| Crystal | System | Functional | Remark | Hf 4f7/2 core-level shift with respect to the substrate line [eV] |
|---|---|---|---|---|
| am-HfO2 with a surface OH concentration of 6.7 per nm² | surface Hf atom (bonded to 6 O, and to O of the adsorbate; 3.7 Å below the adsorbate-free surface's top heavy atom) beside reacted HCHO (turned into CH3O2 (with OH from the slab, on Hf)), adsorption density 0.84 nm⁻² | HSE06 ΔSCF on r²SCAN+rVV10 geometries | its lab check passed, but had no case like this; one small patch, and a learned potential made the glass; other products may be lower; less sure for a transition metal in a compound | 0.56 |